First-principles data

Compound & Space group & Functional & Calculated band gap [eV] \\
\hline
B$_2$P$_2$O$_7$F$_2$ & P$\bar{3}$ & GW (G0W0@r²SCAN) & 10.61 \\
YTa$_3$O$_6$ & C2/m & r2SCAN & 0.00 \\